Calculated properties

Within r2SCAN+rVV10, Heusler GaNbNi2 (Fm-3m, no. 225) is found to have a ΔEf of -0.4 eV per atom.

Within r2SCAN+rVV10, ZnMg2O3 (Immm, no. 71) is found to have a ΔEf of -2.5 eV per atom.